DFT results

vitreous In₂O₃, one H2 molecule, lowest-energy site in one cell, centered 2.22 Å from the nearest atom of the pristine glass, shortest contact H–O 2.10 Å by rev-vdW-DF2 on r2SCAN+rVV10 geometries (remark: not checked against measurements; a learned potential made the glass; for the intact gas, which may also react with the glass) -> E(host + dissolved gas) − E(host) − E(free gas) 0.61 eV